First-principles data

With HSE06 on r2SCAN geometries, we obtain for an O atom (neighbours Ga at 1.84 Å (which has 3 O), In at 2.12 Å (5 O), In at 2.13 Å (6 O); 2.94 Å from the defect) at an O vacancy (charge 0; the missing O was bonded to 2 Ga and 1 Zn; nearest metals Zn at 1.3 Å, Ga at 1.6 Å, Ga at 1.7 Å, Ga at 3.5 Å and In at 3.8 Å) in low-density a-InGaZnO4 (ρ = 4.75 g/cm³) (remark: such values missed their lab check; a learned potential made the glass) an electric quadrupole coupling constant C_Q of the O-17 nucleus of 5.18 MHz and an asymmetry parameter η of the electric field gradient tensor of 0.44.